First-principles data

[DFT-PBEsol] KCaP (P-62m): enthalpy of formation = -0.5 eV/atom
[PET-MAD-S 1.6 (machine-learned potential)] Mg1 Ru1 Te1 (F-43m): enthalpy of formation = -0.1 eV/atom
[DFT (LDA)] Co3 Ru1 Sc2 (R-3m) (remark: doubtful: it includes the strain energy of another functional's geometry): enthalpy of formation = -0.4 eV/atom
[DFT (LDA)] LaTi2Si2C (P4/mmm): enthalpy of formation = -0.8 eV/atom
[DFT (LDA)] Br1 Ca1 P1 Sr1 (R3m) (remark: doubtful: it includes the strain energy of another functional's geometry): enthalpy of formation = -1.7 eV/atom
[DFT (LDA)] Br6 Cd1 Li2 Pb1 (R3) (remark: doubtful: it includes the strain energy of another functional's geometry): enthalpy of formation = -1.4 eV/atom
[DFT-PBEsol] Al4 Ge1 Sb2 Te1 (I-42m): enthalpy of formation = -0.1 eV/atom
[DFT-HSE06] Al7 Ba2 Ge1 (P-4m2): enthalpy of formation = -0.3 eV/atom
[PET-MAD-S 1.6 (machine-learned potential)] V5 W4 (P-3m1): enthalpy of formation = -0.1 eV/atom
[DFT-r2SCAN] Mn3 Sn1 (Pm-3m) (remark: not the ground state): enthalpy of formation = 0.0 eV/atom
[rev-vdW-DF2] Mg2 Se1 Te1 (P4/mmm): enthalpy of formation = -0.9 eV/atom
[PET-OMat-S (machine-learned potential)] Cd4 Hg1 Se5 (I-4m2): enthalpy of formation = -0.5 eV/atom